First-principles data

- HfZrSi2O8 (space group Imm2): PBEsol cell volume per atom 10 Å3/atom
- HfWO4 (space group Pmn21), (100) surface, 7.6 Å film: LDA density of electronic states g(E) within roughly 0.2 eV on either side of the Fermi level 0.295 states/eV per atom
- γ-indium monoselenide (space group R3m), substitutional tin on the indium site (Sn_{In}) (site 1 of 2), 1 out of 14: PBE+D3(BJ) lattice parameter along the a axis 4.036 Å, average distance from the dopant site to its 4 nearest neighbors 2.765 Å, relative change in volume per atom 0.174 %
- Sn4C3Ge(11-20) surface (space group R3m), film thickness 7.5 Å: PET-MAD-S 1.6 (machine-learned potential) γ_surf 1.1 J/m2
- Sn2ZrHfTe8, 2D slab: PBEsol E_vac − EF 5.2 eV
- CaF2-type cobalt disilicide(110) surface, film thickness 3.8 Å: PBEsol average nearest-neighbour interatomic distance 2.268 Å, height difference between the highest and lowest nuclei in the film 2.028 Å, minimum atomic pair distance r_min 2.268 Å
- silver bismuth sulfide(11-20) surface (space group R-3m), film thickness 8.0 Å: PBEsol ionisation energy 4.7 eV
- Co4GeSi3 (space group Pm): PET-OMat-S (machine-learned potential) shear modulus (VRH average) 84.72 GPa, Young's modulus (Voigt–Reuss–Hill average) 218.9 GPa, maximum zone-centre vibrational frequency of the computational cell 402.4 cm^-1, νH 0.292, longitudinal wave velocity of the polycrystalline aggregate 6.545 km s⁻¹, transverse elastic wave velocity in the polycrystal 3.549 km s⁻¹